DFT results

At the rev-vdW-DF2//r2SCAN+rVV10 level, the etch step (*O)3Si(NH2) + HF(g) + HF(g) → (*O)3SiF + HF(g) + NH3(g) (HF replacing NH2, with a second HF as the proton's relay) on NH₂-terminated α-cristobalite SiO₂(101) at 4.9 NH₂ nm⁻² (1.63 nm² cell) (remark: r2SCAN+rVV10 missed its lab check on barriers; the surface is metastable, as it has a lower form) shows an activation energy from the adsorbed state of 0.72 eV, a transition state energy E_TS referenced to the free reactants of -0.67 eV, a reverse barrier from the adsorbed products of 0.73 eV and a maximum energy increase from any state to any later state along the reaction path, counting desorption of 0.82 eV.
At the ωB97M-V//r2SCAN+rVV10 level, the etch step *Ga + *SbH2 + HF(g) → *Ga-F + SbH3(g) (HF turning SbH2 into SbH3; once the site has reacted with 2 HF) on adsorbate-free GaSb(110) (1.58 nm² cell) (remark: not checked against measurements; a higher saddle may lie on the way; the reference surface relaxed to a lower form) shows an activation energy from the adsorbed state of 0.95 eV, an apparent activation barrier relative to the separated reactants of 0.48 eV and a reverse barrier from the adsorbed products of 0.23 eV.
According to r2SCAN on r2SCAN+rVV10 geometries, the reaction Ge-S + HBr → Ge-Br + H-S of one molecule with one Ge-S bond in GeS₂ glass (at the bond with the lowest transition state found) (remark: barely checked against measurements; a learned potential made the glass; probably about 0.2 eV too low, to judge by coupled cluster on molecules; the molecule may have easier ways to react) has an activation energy relative to the molecule's lowest-energy state next to the bond of 0.03 eV.
At the r2SCAN+rVV10 level, the reaction Si-O + NH3 → Si-NH2 + H-O of one molecule with one Si-O bond in Y₂Si₂O₇ glass (at one 1.64 Å bond picked as typical, with the attacked Si bonded to 4 O, and the leaving O to 1 Si and 2 Y at angles of 121° and 128° to the bond) (remark: barely checked against measurements; a learned potential made the glass; other bonds change too; probably about 0.2 eV too low, to judge by coupled cluster on molecules; the search is unsure in glasses with a metal; the highest of 4 saddles; the H passes by way of another atom; includes the molecule's move from another atom, where it may react more easily; a higher saddle may lie on the way) shows an activation energy relative to the molecule's lowest-energy state next to the bond of 2.36 eV.